## MeNH2 adsorbed on Ru(0001), with a quarter layer of O in hcp hollows (2×2), undissociated, 0.99 molecules/nm²
vdW-DF2 results
shortest N-Ru bond length between adsorbate and surface: 2.31 Å